DFT results

compound	space group	theory	O 2p PDOS per atom integrated over occupied states	occupied O 2p band centre relative to the VBM [eV]
monoclinic NiTi(PO4)2	P21/m	r2SCAN+U	5.0	-3.18